First-principles data

Task: estimate the PBE result for an In-for-Cd substitution in defect chalcopyrite CdAl2Te4 (1 in every 5 substituted).
Answer: lattice constant a 6.320 Å, lattice constant c 11.90 Å, mean distance from the doped site to its 4 nearest neighbours 2.983 Å and change in volume per atom 1.137 %